α-cristobalite SiO2(101) with 4.9 single silanols per nm², band of the symmetric C-H stretch of CH3 bonded to Si (2 modes per cell) at the reacting site after the step O-H* + SiMe3Cl → O-SiMe2Cl* + CH4, 1.6 nm² cell by rev-vdW-DF2 (remark: such values missed their lab check in r2SCAN+rVV10; the product may have lower forms) => harmonic band position averaged over modes with intensities as weights 2935 cm^-1
Si, Au-H pair (Au$_\text{Si}$–H$_\text{i}$), charge -2, C3v symmetry, local vibrational mode: the only one, mainly a stretch of Au-H by HSE06 at r2SCAN's lattice => vibrational wavenumber in the harmonic approximation using a cell with 64 sites and a single k point 1953 cm^-1